First-principles data

r2SCAN+rVV10 run on rhombohedral OsY6SrBr12 (R-3) finished: zz component of the Os electric-field-gradient tensor in its principal axis system = 23.1 ×10²¹ V/m², ηQ(Os) = 0.00, absolute value of eQV_zz/h at the osmium nucleus = 481 MHz, highest pure quadrupole resonance frequency of osmium = 240 MHz
r²SCAN run on tetragonal Sn4CuIr (I4_1/amd) finished: zz component of the Ir electric-field-gradient tensor in its principal axis system = -1.35 ×10²¹ V/m², ηQ(Ir) = 0.00, absolute value of eQV_zz/h at the iridium nucleus = 26.6 MHz, highest pure quadrupole resonance frequency of iridium = 13.3 MHz
r²SCAN run on rhombohedral Pt3Ru2 (R-3m) finished: zz component of the Ru electric-field-gradient tensor in its principal axis system = 0.49 ×10²¹ V/m², absolute value of eQV_zz/h at the ruthenium nucleus = 5.42 MHz, highest pure quadrupole resonance frequency of ruthenium = 1.63 MHz
r²SCAN run on monoclinic Ir2Zr5 (C2/c) finished: zz component of the Ir electric-field-gradient tensor in its principal axis system = 24.1 ×10²¹ V/m², ηQ(Ir) = 0.82, absolute value of eQV_zz/h at the iridium nucleus = 475 MHz, highest pure quadrupole resonance frequency of iridium = 263 MHz